[DFT-PBE] sinoite (disilicon dinitride oxide): crystal density = 2.73 g/cm3, energy relative to competing phases = -29 meV per atom, cohesive energy = 6.17 eV atom⁻¹; vs expt.: density = 2.84 g/cm³ (sinoite)
[DFT (r2SCAN)] zircon lutetium vanadate: crystal density = 6.29 g/cm3, energy relative to competing phases = -202 meV per atom, cohesive energy = 6.64 eV atom⁻¹; vs expt.: density = 6.23 g/cm³ (zircon type)
[DFT (r2SCAN)] rubidium hexachloroplumbate(IV) (Rb₂PbCl₆) (Fm3̄m): crystal density = 3.60 g/cm3, energy relative to competing phases = -48 meV per atom, cohesive energy = 2.91 eV atom⁻¹
[DFT (r2SCAN)] Cs2PtO2 (Immm), no spin: crystal density = 7.97 g/cm3, cohesive energy = 3.63 eV atom⁻¹
[DFT (r2SCAN)] O₆PdSr₂Te (P2₁/c): crystal density = 6.28 g/cm3, cohesive energy = 4.62 eV atom⁻¹
[DFT (r2SCAN)] chromium(III) vanadate (CrVO₄) (Pnc2): crystal density = 4.76 g/cm3, cohesive energy = 5.72 eV atom⁻¹
[DFT (r2SCAN)] Co₈H (P3̄m1): crystal density = 9.00 g/cm3, cohesive energy = 4.42 eV atom⁻¹, electronic density of states at the Fermi level N(EF) = 0.63 per eV per atom
[DFT (r2SCAN)] NaPtTaTe₃ (P2₁/m): crystal density = 8.28 g/cm3, energy relative to competing phases = 69 meV per atom, cohesive energy = 4.17 eV atom⁻¹, electronic density of states at the Fermi level N(EF) = 0.07 per eV per atom
[r2SCAN+rVV10] AcCl₆La (P6̄): crystal density = 4.37 g/cm3, energy relative to competing phases = 3 meV per atom, cohesive energy = 4.91 eV atom⁻¹
[r2SCAN+U] AlF₆V (R3̄): crystal density = 3.43 g/cm3, energy relative to competing phases = 5 meV per atom
[r2SCAN+rVV10] BrO₄WY (P1̄): crystal density = 5.64 g/cm3, energy relative to competing phases = -18 meV per atom, cohesive energy = 6.42 eV atom⁻¹
[r2SCAN+rVV10] CsLi2AsS4 (I-42m): crystal density = 2.93 g/cm3, energy relative to competing phases = 45 meV per atom, cohesive energy = 3.38 eV atom⁻¹
[DFT (r2SCAN)] AlCrHgS₄ (Imma): crystal density = 4.95 g/cm3, energy relative to competing phases = 6 meV per atom, cohesive energy = 3.68 eV atom⁻¹
[r2SCAN+U] CoF₆Rb₂ (Fm3̄m): crystal density = 3.82 g/cm3, energy relative to competing phases = -81 meV per atom
[DFT (r2SCAN)] CaNa₂O₂ (Pnma): crystal density = 2.57 g/cm3, cohesive energy = 3.97 eV atom⁻¹
[r2SCAN+U+rVV10] vanadium(III) iodide (VI₃) (P6₃/mcm): crystal density = 5.00 g/cm3, energy relative to competing phases = 31 meV per atom; vs expt.: VI3 (R-3): density = 5.14 g/cm³ (293 K, pycnometer)
[r2SCAN+U] BMnO₃ (Pnma): crystal density = 4.05 g/cm3, energy relative to competing phases = 57 meV per atom
[rev-vdW-DF2] BeCHf (P6₃/mmc): crystal density = 11.07 g/cm3, energy relative to competing phases = 101 meV per atom, electronic density of states at the Fermi level N(EF) = 0.11 per eV per atom
[DFT (r2SCAN)] Rb2SnI4Cl2 (I4/mmm): crystal density = 4.03 g/cm3, energy relative to competing phases = 18 meV per atom, cohesive energy = 2.62 eV atom⁻¹
[DFT-PBE] 8H-carborundum: crystal density = 3.17 g/cm3, energy relative to competing phases = 2 meV per atom, cohesive energy = 6.41 eV atom⁻¹; vs expt.: SiC (phase not stated): cohesive energy = 1230 kJ/mol (enthalpy of atomization); SiC (α (hexagonal), P63mc): density = 3.21 g/cm³
[DFT (r2SCAN)] Cs₆IKO₂ (Fm3̄m): crystal density = 3.72 g/cm3, energy relative to competing phases = 183 meV per atom, cohesive energy = 2.08 eV atom⁻¹
[DFT (r2SCAN)] LaLiMnTe₃ (Cmcm): crystal density = 5.92 g/cm3, energy relative to competing phases = 46 meV per atom, cohesive energy = 3.82 eV atom⁻¹
[DFT-PBE] Os₂SiZr (Fm3̄m): crystal density = 13.57 g/cm3, cohesive energy = 7.27 eV atom⁻¹
[DFT (r2SCAN)] GdLuPb (P63/mmc): crystal density = 10.62 g/cm3, energy relative to competing phases = 119 meV per atom, cohesive energy = 4.19 eV atom⁻¹, electronic density of states at the Fermi level N(EF) = 0.52 per eV per atom